Calculated properties

1. bare NiAl(110), surface Ni atom (bonded to H, 6 Al and 4 Ni; 0.1 Å below the adsorbate-free surface's top heavy atom; one of 2 alike) beside adsorbed atomic H, coverage 1.08 per nm²: RPBE ΔSCF on r2SCAN+rVV10 geometries (remark: its lab check passed, but had no case like this) BE(Ni 2p3/2) relative to the Fermi edge with single-line experimental calibration 852.72 eV, Ni 2p3/2 core-level shift with respect to the substrate line -0.15 eV
2. bare NiSi(010), in the setting Pnma, whose b is the shortest axis, surface Ni atom (bonded to 4 Si, and to 2 C of the adsorbate; 0.2 Å above the adsorbate-free surface's top heavy atom) beside intact adsorbed benzene, coverage 0.89 per nm²: PBEsol ΔSCF on r2SCAN+rVV10 geometries (remark: its lab check passed, but had no case like this; the thin slab distorts; the surface is metastable, as it has a lower form; its calibration, in a metal, may not carry over) BE(Ni 2p3/2) relative to the Fermi edge with single-line experimental calibration 853.13 eV